DFT results

Ca3Ag11 [Immm, orthorhombic] / r²SCAN / average Bader volume of Ca 15.0 Å³ / average Bader volume of Ag 23.1 Å³
Ag2SbS3 [Imm2, orthorhombic] / r2SCAN+rVV10 / average Bader volume of Ag 20.9 Å³ / average Bader volume of Sb 21.0 Å³ / average Bader volume of S 24.8 Å³
Ba4In2O7 [Cmcm, orthorhombic] / r2SCAN+rVV10 / average Bader volume of Ba 26.2 Å³ / average Bader volume of In 12.1 Å³ / average Bader volume of O 16.3 Å³
Li2Mn3CrO8 [C2/m, monoclinic] / r2SCAN+U / average Bader volume of Li 3.1 Å³ / average Bader volume of Mn 7.1 Å³ / average Bader volume of Cr 7.7 Å³ / average Bader volume of O 13.0 Å³
Y4CoAt5 [C2/m, monoclinic] / r2SCAN+rVV10 / average Bader volume of Y 18.2 Å³ / average Bader volume of Co 33.2 Å³ / average Bader volume of At 48.3 Å³
KCdPuTe3 [Cmcm] / r2SCAN+rVV10 / average Bader volume of K 22.9 Å³ / average Bader volume of Cd 22.3 Å³ / average Bader volume of Pu 23.2 Å³ / average Bader volume of Te 46.6 Å³
RbF·H2O [Pnma, orthorhombic] / r²SCAN / average Bader volume of Rb 26.4 Å³ / average Bader volume of O 21.4 Å³ / average Bader volume of H 1.5 Å³ / average Bader volume of F 16.9 Å³
La6Al2O [Fm-3m] / r²SCAN / average Bader volume of La 27.6 Å³ / average Bader volume of Al 39.0 Å³ / average Bader volume of O 11.8 Å³
Zr8S3 [C2/m] / r²SCAN / average Bader volume of Zr 19.1 Å³ / average Bader volume of S 20.6 Å³
Tl2PaCl7 [C2/c, monoclinic] / r2SCAN+rVV10 / average Bader volume of Tl 30.2 Å³ / average Bader volume of Pa 17.4 Å³ / average Bader volume of Cl 27.9 Å³
YIn2GaI6 [R3, rhombohedral] / r2SCAN+rVV10 / average Bader volume of Y 16.0 Å³ / average Bader volume of In 34.5 Å³ / average Bader volume of Ga 23.9 Å³ / average Bader volume of I 51.3 Å³
TlAs3O8 [P-3, trigonal] / r²SCAN / average Bader volume of Tl 31.8 Å³ / average Bader volume of As 7.1 Å³ / average Bader volume of O 14.8 Å³
C7H9LiO9S [P-1, triclinic] / r2SCAN+rVV10 / average Bader volume of Li 3.2 Å³ / average Bader volume of H 2.5 Å³ / average Bader volume of C 8.6 Å³ / average Bader volume of O 17.2 Å³ / average Bader volume of S 5.1 Å³
Pt4Cu3 [R3, rhombohedral] / r²SCAN / average Bader volume of Pt 16.3 Å³ / average Bader volume of Cu 10.5 Å³
ScMg3Pt3 [Cmmm, orthorhombic] / r²SCAN / average Bader volume of Sc 11.6 Å³ / average Bader volume of Mg 6.7 Å³ / average Bader volume of Pt 31.9 Å³
La2CuZrO6 [P21/m] / r2SCAN+U / average Bader volume of La 17.9 Å³ / average Bader volume of Cu 9.1 Å³ / average Bader volume of Zr 9.9 Å³ / average Bader volume of O 13.0 Å³
InCrF4 [C2/c] / r2SCAN+U / average Bader volume of In 25.1 Å³ / average Bader volume of Cr 7.5 Å³ / average Bader volume of F 13.3 Å³
CaMnCoP2 [I-4m2, tetragonal] / r²SCAN / average Bader volume of Ca 13.5 Å³ / average Bader volume of Mn 11.1 Å³ / average Bader volume of Co 12.4 Å³ / average Bader volume of P 21.9 Å³
MgHf2ZrN4 [Imma, orthorhombic] / r²SCAN / average Bader volume of Mg 4.8 Å³ / average Bader volume of Hf 10.8 Å³ / average Bader volume of Zr 11.3 Å³ / average Bader volume of N 13.5 Å³
SrY3Fe4O12 [Pm, monoclinic] / r2SCAN+U / average Bader volume of Sr 14.8 Å³ / average Bader volume of Y 12.2 Å³ / average Bader volume of Fe 7.2 Å³ / average Bader volume of O 12.3 Å³
CsNaPaS3 [P2_1/m, monoclinic] / r2SCAN+rVV10 / average Bader volume of Cs 37.5 Å³ / average Bader volume of Na 10.2 Å³ / average Bader volume of Pa 20.9 Å³ / average Bader volume of S 35.9 Å³
NdPdSb [P6_3/mmc, hexagonal] / r²SCAN / average Bader volume of Nd 20.6 Å³ / average Bader volume of Pd 23.3 Å³ / average Bader volume of Sb 29.3 Å³
WFe5Al2 [I4/mmm, tetragonal] / r²SCAN / average Bader volume of W 16.3 Å³ / average Bader volume of Fe 13.9 Å³ / average Bader volume of Al 7.8 Å³
Sr2Rh4InGa3 [P-4m2, tetragonal] / r²SCAN / average Bader volume of Sr 18.0 Å³ / average Bader volume of Rh 23.2 Å³ / average Bader volume of In 19.8 Å³ / average Bader volume of Ga 16.4 Å³